## gaseous GaH2(OMe), name: dihydrido(methoxo)gallium
binary-encounter-Bethe (BEB) theory on Hartree-Fock orbitals with an ωB97M-V threshold results
remark: not checked against measurements
σ_max (total electron-impact ionization): 8.34 Å²
incident electron energy at maximum ionization cross section: 80 eV

## gaseous YOF, name: fluorooxoyttrium
binary-encounter-Bethe (BEB) theory on Hartree-Fock orbitals with an ωB97M-V threshold results
remark: not checked against measurements; Hartree-Fock's electronic state may differ from DFT's
σ_max (total electron-impact ionization): 8.05 Å²
incident electron energy at maximum ionization cross section: 84 eV

## gaseous SeCl(OMe), name: chloro(methoxo)selenium
binary-encounter-Bethe (BEB) theory on Hartree-Fock orbitals with an ωB97M-V threshold results
remark: not checked against measurements
σ_max (total electron-impact ionization): 11.0 Å²
incident electron energy at maximum ionization cross section: 74 eV

## gaseous TiOBr, name: bromooxotitanium
binary-encounter-Bethe (BEB) theory on Hartree-Fock orbitals with an ωB97M-V threshold results
remark: not checked against measurements; its ionization threshold is unsure; Hartree-Fock's electronic state may differ from DFT's
σ_max (total electron-impact ionization): 9.12 Å²
incident electron energy at maximum ionization cross section: 71 eV

## gaseous NbF3, name: niobium trifluoride
binary-encounter-Bethe (BEB) theory on Hartree-Fock orbitals with an ωB97M-V threshold results
remark: not checked against measurements; Hartree-Fock's electronic state may differ from DFT's; a ground state's spin is unsure
σ_max (total electron-impact ionization): 6.79 Å²
incident electron energy at maximum ionization cross section: 110 eV

## gaseous LuMe, name: methyllutetium
binary-encounter-Bethe (BEB) theory on Hartree-Fock orbitals with an ωB97M-V threshold results
remark: not checked against measurements; Hartree-Fock's electronic state may differ from DFT's
σ_max (total electron-impact ionization): 8.53 Å²
incident electron energy at maximum ionization cross section: 58 eV

## gaseous GaMe2F, name: fluorodimethylgallium
binary-encounter-Bethe (BEB) theory on Hartree-Fock orbitals with an ωB97M-V threshold results
remark: not checked against measurements
σ_max (total electron-impact ionization): 9.30 Å²
incident electron energy at maximum ionization cross section: 86 eV

## gaseous MoO2F2, name: difluorodioxomolybdenum
binary-encounter-Bethe (BEB) theory on Hartree-Fock orbitals with an ωB97M-V threshold results
remark: not checked against measurements; Hartree-Fock's electronic state may differ from DFT's
σ_max (total electron-impact ionization): 7.53 Å²
incident electron energy at maximum ionization cross section: 114 eV

## gaseous TeEt2, name: diethyltellurium
binary-encounter-Bethe (BEB) theory on Hartree-Fock orbitals with an ωB97M-V threshold results
remark: not checked against measurements
σ_max (total electron-impact ionization): 16.6 Å²
incident electron energy at maximum ionization cross section: 65 eV

## gaseous CF2Br, name: bromodifluoromethyl radical
binary-encounter-Bethe (BEB) theory on Hartree-Fock orbitals with an ωB97M-V threshold results
remark: not checked against measurements
σ_max (total electron-impact ionization): 6.89 Å²
incident electron energy at maximum ionization cross section: 88 eV

## gaseous GeH2(NH3), name: amminedihydridogermanium
binary-encounter-Bethe (BEB) theory on Hartree-Fock orbitals with an ωB97M-V threshold results
remark: not checked against measurements
σ_max (total electron-impact ionization): 8.33 Å²
incident electron energy at maximum ionization cross section: 56 eV

## gaseous Ta(NMe2)2, name: bis(dimethylamido)tantalum
binary-encounter-Bethe (BEB) theory on Hartree-Fock orbitals with an ωB97M-V threshold results
remark: not checked against measurements; Hartree-Fock's electronic state may differ from DFT's
σ_max (total electron-impact ionization): 21.3 Å²
incident electron energy at maximum ionization cross section: 70 eV

## gaseous Si(NMe2)2(OiPr), name: bis(dimethylamido)(isopropoxo)silicon
binary-encounter-Bethe (BEB) theory on Hartree-Fock orbitals with an ωB97M-V threshold results
remark: not checked against measurements
σ_max (total electron-impact ionization): 27.5 Å²
incident electron energy at maximum ionization cross section: 77 eV

## gaseous GeCl3(OSiH3), name: trichloro(siloxy)germane
binary-encounter-Bethe (BEB) theory on Hartree-Fock orbitals with an ωB97M-V threshold results
remark: not checked against measurements
σ_max (total electron-impact ionization): 16.5 Å²
incident electron energy at maximum ionization cross section: 73 eV

## gaseous BMeI2, name: diiodo(methyl)borane
binary-encounter-Bethe (BEB) theory on Hartree-Fock orbitals with an ωB97M-V threshold results
remark: not checked against measurements
σ_max (total electron-impact ionization): 14.9 Å²
incident electron energy at maximum ionization cross section: 58 eV

## gaseous InMe3(NMe3), name: trimethyl(trimethylamine)indium
binary-encounter-Bethe (BEB) theory on Hartree-Fock orbitals with an ωB97M-V threshold results
remark: not checked against measurements
σ_max (total electron-impact ionization): 23.9 Å²
incident electron energy at maximum ionization cross section: 75 eV